Computed values

compound & symmetry & case & theory & remark & result \\
\hline
reaction AlI* → Al* + I* on Al-terminated D023-ZrAl3(110) & - & - & optB88-vdW//rev-vdW-DF2 & the same calculation in rev-vdW-DF2 missed its lab check & activation energy from the adsorbed reactant 0.19 eV; transition-state energy relative to the gas-phase reactant -1.75 eV \\
initially bare (110)-oriented rutile SnO2 after a surface uptake of 3.1 × 10¹⁴ HF/cm² & - & reaction HF(g) → HF(surface, split or whole), 1.29 nm² surface cell & HSE06//r²SCAN+rVV10 & not checked against measurements; sensitive to the slab's thickness & mean reaction energy between zero coverage and this coverage -1.90 eV; average reaction energy from 2.3 per nm² to this coverage -1.63 eV \\
reaction Rh(hfac)(CO)2* + O* → Rh(CF3C(O)CC(CF3)O)(CO)2* + OH* on Rh(111) precovered with 7.6 O per nm² & - & 1.57 nm² cell, hfac: hexafluoroacetylacetonate & harmonic transition-state theory on r²SCAN+rVV10//rev-vdW-DF2 & the same calculation in rev-vdW-DF2 missed its lab check on clean surfaces' barriers; the layer rearranges into a higher form than its reference, and a lower one may exist; the layer has a lower arrangement that the search missed; the barrier may be too high, as the path starts above the reactants' lowest state; the search may have missed a lower arrangement of the layer; the slab's lower magnetic state isn't used; may be too fast, as any rise to the separated fragments isn't counted & common logarithm of the rate constant of the forward reaction in s⁻¹ per site, at 200 °C and unit coverages -12.1; common logarithm of the rate constant of the forward reaction in s⁻¹ per site, at 300 °C and unit coverages -7.8; common logarithm of the rate constant of the forward reaction in s⁻¹ per site, at 400 °C and unit coverages -4.7 \\
TiN(111) with a full NH adlayer extending the nitrogen sublattice & - & Cl atom (bonded to Al; accepting 2 H bonds from N) of intact adsorbed AlMe2Cl, areal coverage of 1.08 per square nanometer & r²SCAN+rVV10 & an idealized termination; a bond of the surface opens & Cl–Al bond length 2.25 angstrom; d_min(H···A) for H-bonds accepted from N 2.21 angstrom; z coordinate relative to the highest non-hydrogen atom of the slab without adsorbate 2.8 angstrom \\
monoclinic Ga2O3 & - & complex of a vacancy on the oxygen sublattice and a sulfur-for-oxygen substitution (V(O)–S(O)), minimum-energy geometry along the jump path & PBEsol & a rival form or path lies close; not checked against measurements & minimum principal component of the elastic dipole tensor for q = 0 (positive = expansive) 1.0 eV; intermediate principal elastic dipole component, charge 0 (sign convention: positive = expansive) 6.6 eV; maximum eigenvalue of the elastic dipole tensor P_ij for q = 0 (positive = expansive) 13.0 eV \\
non-crystalline Ga-Zn oxide of metal composition Ga:Zn = 1:1 & - & O atom (neighbours Ga at 1.83 Å (which has 4 O), Zn at 1.94 Å (4 O), Zn at 1.99 Å (4 O)), pristine, quenched model 7, 1 eV broadening, energies calibrated against the measured ZnO peak & r²SCAN with a full core hole & such values missed their lab check; a learned potential made the glass & photon energy at which the O K-edge absorption cross section first reaches 0.25 Mb 532.23 eV; O K-edge absorption centroid position in the 528–548 eV window 538.52 eV; O K-edge NEXAFS peak position (1st of 2) 534.6 eV; energy of the 2nd of 2 peaks in the O K-edge XANES 540.9 eV \\
α-Al2O3 & R-3c & fluorine interstitial (F(i)), +1 charge state, 1 × 10²⁰ defects per cm³, excluding phonon scattering by free carriers & r²SCAN + T-matrix and Boltzmann transport & this method missed its lab check on dopants that give free carriers; the defect's scattering is probably a little low & mean phonon-defect scattering rate τ⁻¹ at a frequency of 2 THz 2.4 ns⁻¹; mean phonon-defect scattering rate τ⁻¹ at a frequency of 3 THz 20 ns⁻¹; mean phonon-defect scattering rate τ⁻¹ at a frequency of 4 THz 190 ns⁻¹; mean phonon-defect scattering rate τ⁻¹ at a frequency of 6 THz 150 ns⁻¹; mean phonon-defect scattering rate τ⁻¹ at a frequency of 8 THz 130 ns⁻¹; mean phonon-defect scattering rate τ⁻¹ at a frequency of 12 THz 140 ns⁻¹ \\
N diffusion along the Σ3(111)[1-10] symmetric tilt GB in fcc Cu & - & - & PBEsol & the same calculation in r2SCAN missed its lab check & barrier to interstitial diffusion of N along [1-10] 1.10 eV; barrier to interstitial diffusion of N along [11-2] 1.10 eV \\
bare wurtzite ZnO(10-10) & - & surface Zn atom (bonded to H and 2 O; 0.3 Å above the adsorbate-free surface's top heavy atom) beside reacted SiH4 (split into SiH3 (on O) and H (on Zn)), coverage 0.75 per nm² & r²SCAN ΔSCF on r²SCAN+rVV10 geometries & its lab check passed, but had no case like this; its calibration, in a metal, may not carry over; other products may be lower & Zn 2p3/2 core-level binding energy (CLBE, from the surface's pre-adsorption vacuum level, aligned to one measured peak) 1026.65 eV \\
surface-fluorinated monoclinic HfO2(001) bearing 7.6 bridging fluorine atoms per square nanometer & - & F atom (in F3Si; bonded to Si; one of 2 alike) of reacted SiF4 (split into F3Si (on Hf and O) and F (on Hf)), areal coverage of 0.95 per square nanometer & r²SCAN on r²SCAN+rVV10 geometries & one of several forms of this termination; the surface is metastable, as it has a lower form; other products may be lower & ground-state q_Bader(F) -0.81 e; Bader charge on core-ionised F, counting the hole's positive charge 0.02 e; Bader electrons gained by the adsorbate upon core-hole creation (overestimates the charge transfer) 0.13 \\
BN & F-43m & complex of a hydrogen interstitial and an oxygen-for-nitrogen substitution (H(i)–O(N)), charge 0, C3v symmetry, local vibrational mode: the highest of 2, mainly a stretch of B-H & r2SCAN & - & fraction of the mode's kinetic energy localized on the defect's H atom 0.94; fractional contribution to the mode kinetic energy from a B neighbour 1.12 Å away from the H of the defect 0.05; vibration angle of the defect's H atom from a ⟨111⟩ direction 0 ° \\
Cr-substituted polar orthorhombic Hf0.5Zr0.5O2 with Cr on 12.5% of cation sites and 3.12% of the O sites vacant to compensate it & - & stress-free, single Hf14Zr14Cr4O62 special quasirandom structure, collective polarization reversal through the Pbcm intermediate with oxygen crossing the cation planes & PBEsol & not checked against measurements & polarization switching barrier 176.3 meV per formula unit; energy of the polarization-reversed state with respect to the starting state, for a fixed dopant arrangement 22.5 meV per formula unit; c-axis spontaneous polarization, half the polarization change on switching 78.0 μC/cm2 \\
O at an interstitial site in amorphous In-Zn oxide (In:Zn = 5:1 at. ratio) & - & where at net charge 0 the defect is a peroxide dumbbell, its two O ends bound to In at 2.19/2.20/2.64 Å and 2.13/2.29 Å respectively & HSE06 (relaxed in HSE06) & a learned potential made the glass; not checked against measurements, and a related check on crystals missed; one site in one model; includes a lasting rearrangement of the glass; a lower form of another sort isn't counted & acceptor level (0/-) below E_c 0.18 eV; acceptor level (0/-) above E_v 1.82 eV \\
B-Nb2O5 & C2/c & Zn on Nb's site & r2SCAN & - & d_min(Zn–O), q = +3 1.93 angstrom; Zn displacement from the ideal lattice site, charge state +3 0.45 angstrom; d_min(Zn–O), q = +2 1.94 angstrom; Zn displacement from the ideal lattice site, charge state +2 0.46 angstrom; d_min(Zn–O), q = +1 1.98 angstrom; Zn displacement from the ideal lattice site, charge state +1 0.40 angstrom \\
sinoite (Si2N2O) & - & complex of nitrogen on the oxygen site and a fluorine-for-oxygen substitution (N(O)–F(O)), charge +1, spin 1/2, about Cs symmetry, nucleus: N with 3 Si at 1.68 to 1.74 Å, 2.64 Å from the atom with the most spin, mean of 2 alike & r²SCAN on HSE06 geometries & - & C_Q(¹⁴N) -1.69 MHz; site spin magnetisation (Voronoi-cell integration) 0.051 electrons \\
Ni adatom on Pd(111) & - & - & RPBE & the same calculation in r2SCAN+rVV10 missed its lab check on metal adatoms; the slab's magnetism may be an artefact & atomic adsorption energy with respect to the isolated atom (negative means binding) -3.016 eV \\